formula & space group & case & method & EA [eV] \\
\hline
hexagonal Al1 O3 Rh1 (10-10) surface & P6_3/mmc, #194 & terminated by AlO2 over Rh2O2, from the bulk band edges & r2SCAN meta-GGA & 3.20 \\